DFT results

1. InGaZnO$_4$ in the amorphous phase, O atom (neighbours Ga at 1.85 Å (which has 4 O), Zn at 2.04 Å (5 O), In at 2.22 Å (5 O), Zn at 2.37 Å (5 O); 3.62 Å from the defect) at an O vacancy holding one H (charge -1; as H on metal; the missing O was bonded to 3 In and 1 Zn; nearest metals Zn at 1.7 Å, In at 2.0 Å, In at 2.3 Å, In at 2.3 Å and Zn at 3.0 Å): HSE06 ΔSCF on r2SCAN geometries (remark: not checked against measurements; a learned potential made the glass; it may ionize in a larger cell; metals trap two of the electrons, and in HSE06 such forms are almost never as stable as charge +1; without the cell's charged background, about 0.2 eV higher per unit of positive charge) O 1s XPS binding energy shift vs. the mean over O atoms in the defect-free film -0.63 eV